Computed values

With OFR2, we obtain for FeTi2 (Cmcm) a density of states within about 0.2 eV of the Fermi level of 0.728 states/eV per atom.
With DFT (r2SCAN), we obtain for SrZnPdGe2 (I-4m2) a phonon-limited resistivity at 300 K of 20.1 μΩ cm.
With hybrid DFT (HSE06), we obtain for WRu2Ge (P4/mmm) a formation energy of -0.19 eV per atom.
With hybrid DFT (HSE06), we obtain for ZnGaTa4C2 (P-6m2) (remark: doubtful: it includes the strain energy of another functional's geometry) a formation energy of -0.57 eV per atom.
Calculations on Zn2Lu2AsSbO2 (P4mm) with PET-MAD-S 1.6 (machine-learned potential) yield a shear modulus (Hill average) of 33.90 GPa, a Young's modulus (Hill average) of 88.87 GPa, an elastic constant C11 of 161.9 GPa, an elastic constant C12 of 54.70 GPa, an elastic constant C13 of 42.31 GPa and an elastic constant C33 of 114.7 GPa.
Calculations on KPS2 (P-3m1) with revPBE0 yield a calculated smallest direct gap of 2.657 eV and a median energy of the optical transitions of 4.691 eV.
Calculations on B3 ZnO (+1.2% uniaxial strain along [001]) with PET-OMAD-S (machine-learned potential) yield a lowest optical phonon at the zone centre (negative if imaginary) of 376.0 cm⁻¹.
With hybrid DFT (HSE06), we obtain for BaCu2BP (I4mm) a volume of 17.8 Å³ per atom.
Calculations on InSr2O3H (I4mm) with DFT (LDA) yield a mean electronic relative permittivity of 4.202, a long-wavelength refractive index (mean over directions) of 2.050 and a birefringence (extraordinary less ordinary index) of 0.019.
With rev-vdW-DF2, we obtain for SrAuSn2Si (I4mm) a volume of 25.5 Å³ per atom.
Calculations on SnCu2Au (Amm2) with DFT (LDA) yield a density of states within about 0.2 eV of the Fermi level of 0.260 states/eV per atom.
Calculations on PbSn5S2Se4 (C2/m) with SOGGA (remark: doubtful: the cell and its end members may not have kept one structure) yield an energy of mixing from Pb3SSe2 and Sn3SSe2 in the Immm structure of 0.412 meV/atom.